Calculated properties

Mg2Rh (space group Cmcm), (110) surface, 12.4 Å film by r2SCAN meta-GGA => work function 3.51 eV
TiP4 (space group C2/c) by HSE06 hybrid DFT => energy of formation -0.46 eV/atom
Fr5Br2I3 (space group C2/m) by HSE06 hybrid DFT => volume 58.7 Å³/atom
Hf2Pt2GaBi (110) (space group I-42d), 6.7 Å film by DFT-LDA (remark: doubtful: it includes the strain energy of another functional's geometry) => surface energy 1.82 J/m2